First-principles data

| crystal | symmetry | system | functional | remark | result |
|---|---|---|---|---|---|
| BaAu2VSe4 (barium gold vanadium selenide) | I222 | opposite spins on successive (001) layers | DFT-HSE06 | doubtful | calculated band gap 0.43 eV |
| MnS6F2 | C2/m | (010) in-plane biaxial strain of -3.6%, no out-of-plane cell relaxation | M11 | - | calculated band gap 7.01 eV |
| Ga4Al4TeSe7 | P3m1 | +0.75% biaxial strain in the (0001) plane | rev-vdW-DF2 | - | calculated band gap 0.81 eV |
| Hf-Ru-In compound HfRuIn5 | P4/mmm | - | PET-OMat-S (machine-learned potential) | - | shear modulus (Hill average) 28.94 GPa; Young's modulus (Hill average) 77.71 GPa; elastic constant C11 128.7 GPa; elastic constant C12 45.30 GPa; elastic constant C13 72.39 GPa; elastic constant C33 103.7 GPa |